DFT results

We ran PET-MAD-S 1.6 (machine-learned potential) on the neutral selenium vacancy (V_Se) (site 1 of 4) in W3NbSe8 (Pmm2, orthorhombic) (pure-element reservoirs, 24-atom supercell) (remark: doubtful: it includes the strain energy of another functional's geometry) and found that its formation energy E_f is 3.35 eV.
We ran DFT (PBE) on the neutral chlorine vacancy (V_Cl) (site 1 of 2) in ordered NaCl0.75Br0.25 (Immm, orthorhombic) (-0.75% biaxial (100) strain, 32-atom supercell, elemental reference states) and found that its formation energy E_f is 4.41 eV.
When the neutral sodium vacancy (V_Na) (site 1 of 2) in NaO (sodium peroxide) (P-62m, hexagonal) (in the sodium-rich limit, using a cell of 36 atoms) is calculated with RPBE (remark: doubtful: it includes the strain energy of another functional's geometry), the formation energy E_f is 2.12 eV.
We ran DFT (r2SCAN) on neutral interstitial manganese (Mn_i) in MnS (manganese(II) sulfide) (Cmc21, orthorhombic) (in the sulfur-rich limit, using a cell of 32 atoms) (remark: doubtful: it includes the strain energy of another functional's geometry) and found that its formation energy E_f is 4.43 eV.
When the neutral antimony vacancy (V_Sb) (next to 1 Se and 5 Te) in ordered Sb2Se0.5Te2.5 (P-1, triclinic) (pure-element reservoirs, 30-atom supercell) is calculated with r²SCAN+D3(BJ), the formation energy E_f is 1.61 eV.
When a neutral oxygen interstitial defect (O_i) in ordered HgS0.5Se0.5 (P3m1, trigonal) (-0.75% biaxial (0001) strain, 36-atom supercell, elemental reference states) is calculated with DFT (PBE), the formation energy E_f is -0.13 eV.
We ran DFT-LDA on the neutral indium vacancy (V_In) (site 4 of 5) in ordered InP0.8As0.2 (Cm, monoclinic) (pure-element reservoirs, 30-atom supercell) (remark: doubtful: it includes the strain energy of another functional's geometry) and found that its formation energy E_f is 4.55 eV.
When a neutral N vacancy (next to 4 Al, 1 Ga and 1 Sc) in ScGaAl6N8 (C2/m) (48-atom cell, from the pure elements) is calculated with MACE-MPA-0+D3(BJ) (machine-learned potential), the formation energy E_f is 3.93 eV.